DFT results

Fe₂NiPt₃ (P4/mmm, tetragonal) | r2SCAN meta-GGA | magnetization 1.19 T | spin polarization of the density of states at the Fermi level -68 %
C₁₅H₁₁Cl₂NO₂ (P-1, triclinic) | r2SCAN+rVV10 | formation energy relative to the convex hull 260 meV per atom | cohesive energy Ec 5.14 eV per atom | volumetric mass density 1.57 g/cm3
Sr₂YbTaO₆ (P2₁/c, monoclinic) | r2SCAN meta-GGA | volumetric mass density 7.51 g/cm3
RbReO₃S (P2₁/c, monoclinic) | r2SCAN meta-GGA | formation energy relative to the convex hull 72 meV per atom | cohesive energy Ec 4.98 eV per atom | volumetric mass density 4.46 g/cm3 | energy of formation including the spin-orbit interaction -1.679 eV per atom